Computed values

Calculations on Vac_Sc (q = 0) (site 2 of 2) in Sc₃Al₂N₅ [R3̄m] (40-atom cell, from the pure elements) with DFT (PBE) (remark: doubtful: it includes the strain energy of another functional's geometry) yield a formation energy of 8.9 eV.
With DFT (PBE), we obtain for the (010) surface of RhCoAs [Pnma] (5.7 Å film) a work function of 4.8 eV.
With optB88-vdW, we obtain for the (112̄0) surface of CdSnSb₂ [P3m1] (6.9 Å film) a surface energy of 0.4 J/m².
Calculations on Bi_Mo (next to 2 Se and 4 Te) in MoSeTe [Pmma] (1 in 8) with PBE0 (remark: doubtful: the step to a band edge, which was taken from another method's bands, may not hold here) yield a calculated gap between filled and empty levels of 0.000 eV.
With DFT (PBEsol), we obtain for a neutral O vacancy (site 1 of 4) in HfTiO4 [P21] (24-atom cell) a mean outward shift of the defect site's first shell of neighbours of 0.032 Å and a largest shift of a host atom of 0.140 Å.
Calculations on a sheet of Hf4SeS7 with HSEsol (remark: doubtful: it includes the strain energy of another functional's geometry) yield an energy of mixing from HfSe2 and HfS2 as such sheets of 0.293 meV/atom.
Calculations on the (100) surface of CoPdSi₂ [P2₁] (4.6 Å film) with r2SCAN meta-GGA (remark: doubtful: it includes the strain energy of another functional's geometry) yield a surface energy of 1.0 J/m².
Calculations on the (110) surface of BaFe₂S₃ [Cmcm] (13.2 Å film) with DFT (PBEsol) (remark: doubtful) yield a work function of 3.4 eV.
As measured, BN (cubic, F-43m) has an electron affinity of -0.3 eV. Calculations on a nanosheet of boron nitride (BN) [P6̄m2] (5 layers) with DFT-LDA yield an electron affinity of 1.9 eV.
With PBE+D3(BJ), we obtain for the (110) surface of InGa2As3 [Cmc21] (12.0 Å film) an ionization energy of 5.0 eV.
Calculations on Si₃C₂Ge [C222₁] with PET-OMat-S (machine-learned potential) yield an elastic Debye temperature of 749.8 K.
With DFT (PBEsol), we obtain for Si_P (site 2 of 3) in Al₄P₃Sb [P1] (1 in 12) (remark: doubtful) a net spin moment of the cell of 0.283 μB and a largest spin moment on one atom of 0.025 μB.
With HSE06@PBE, we obtain for a neutral Zn interstitial in MgZn5O6 [Cm] (24-atom cell) a calculated widest gap near the Fermi level of 1.675 eV and a calculated gap between filled and empty levels of 0.992 eV.
With DFT (PBEsol), we obtain for the (010) surface of MgFeF₄ [Cmmm] (3.4 Å film) a work function of 3.3 eV.
Calculations on a sheet of TaPtS3Se [Pm] (1 layer) with r2SCAN meta-GGA yield a density of states within about 0.2 eV of the Fermi level of 0.634 states/eV per atom.
Calculations on the (100) surface of NiAl₅ [Cmmm] (3.9 Å film) with DFT (PBE) yield a surface energy of 1.1 J/m².
With DFT (PBEsol), we obtain for the (11-20) surface of SrCa4S5 [R-3m] (4.0 Å film) a surface energy of 0.8 J/m².
When bulk CdSnAs2 (chalcopyrite, I-42d) is measured, the band gap is 0.26 eV (298 K). Calculations on the (110) surface of chalcopyrite CdSnAs2 [I-42d] (8.7 Å film) with HSE06+D3(BJ) yield a calculated band gap of 1.3 eV.
As measured, MoS2 (P63/mmc) has an electron affinity of 4 eV. Calculations on a sheet of 3R-MoS2 [R3m] (1 layer) with PBE+D3(BJ) yield an electron affinity of 4.1 eV.
Calculations on the (0001) surface of ReFe₃ [P6₃/mmc] (8.1 Å film) with r2SCAN meta-GGA (remark: doubtful) yield a magnetic moment of 1.0 μB per atom.
With DFT (PBE), we obtain for the (110) surface of zinc-blende gallium monophosphide [F4̄3m] (5.8 Å film) a mean distance to the nearest neighbour of 2.362 Å, a distance between the film's outermost nuclei of 4.310 Å and a shortest distance between two atoms of 2.345 Å.
With SevenNet-l3i5 (machine-learned potential), we obtain for Vac_Si (q = 0) (site 8 of 8) in GeSi₈C₃ [P3m1] (36-atom cell, from the pure elements) (remark: doubtful: it relaxed to a cell whose proportions differ from the given one's by over 8%) a formation energy of -0.2 eV.
With PBE+D3(BJ), we obtain for a nanosheet of TiMoS₄ [Cm] (1 layer) a formation energy of -1.0 eV per atom.
With DFT (PBEsol), we obtain for Sn substituting for P (next to 3 Al and 1 Ga) in GaAlP2 [R3m] (under +4.5% of biaxial strain in the (0001) plane ({111} on the underlying cubic axes), 1 in 14) a net spin moment of the cell of 0.924 μB and a largest spin moment on one atom of 0.167 μB.